DFT results

We ran r²SCAN+rVV10 on the band of the antisymmetric C-H stretch of CH3 bonded to N (mixed with the antisymmetric C-H stretch of CH3 bonded to Si; the lower in wavenumber of 2 such; one mode per cell) at the reacting site before the step O-H* + O-SiMe2(NMe2)* → (O)2SiMe2* + HNMe2 (earlier: SiMe2(NMe2)2 binds at O-H and loses NMe2 as HNMe2) on a-SiO2 (4.1 OH/nm²) (in-plane cell area of 1.5 nm²) (remark: such values missed their lab check in r2SCAN+rVV10; one small patch, and a learned potential made the glass) and found that its harmonic vibrational frequency is 3094 cm-1, its anharmonic wavenumber estimated from a Morse potential is 2967 cm-1 and its harmonic wavenumber ν̃ of the deuterated analogue (D instead of H) is 2290 cm-1.

We ran RPBE at r²SCAN's lattice on interstitial H next to P on the C site in 4H-silicon carbide (4H polytype, charge 0, Cs symmetry, local vibrational mode: the highest of 3, mainly a stretch of Si-H) and found that its harmonic frequency is 1950 cm-1.

When the band of the Si-H stretch of SiH3 bonded to Si (2 modes per cell) at the reacting site after the step Si2H6(g) → Si2H5* + H* (at two bonded surface atoms (bare Ge and bare Ge)) on otherwise H-covered Si(110) (1.3 nm² cell) is calculated with r²SCAN+rVV10 (remark: the product may have lower forms), the intensity-weighted mean harmonic frequency is 2207 cm-1, the anharmonic wavenumber estimated from a Morse potential is 2130 cm-1 and the harmonic wavenumber ν̃ of the deuterated analogue (D instead of H) is 1583 cm-1.

We ran r2SCAN on interstitial H next to C on the Al site in α-alumina (charge 0, C3 symmetry, local vibrational mode: the 3rd highest of 4) (remark: its lab check passed, but had no case like this) and found that its harmonic frequency is 1023 cm-1, its harmonic wavenumber with deuterium substituted for the hydrogen atom of the defect is 1001 cm-1 and its harmonic frequency with ¹³C substituted for ¹²C at the defect C atom is 1001 cm-1.